Simulation summary

the transition state of the gas-phase ligand exchange Ru(acac)2(CO)2 + Al(CH3)3 → Ru(acac)(CH3)(CO)2 + Al(acac)(CH3)2 (singlet path; acac: acetylacetonate) was studied in ωB97X-V, where its Al-O distance (forming bond) equals 1.84 Å and its Al-O Mayer bond order (forming bond) equals 0.59.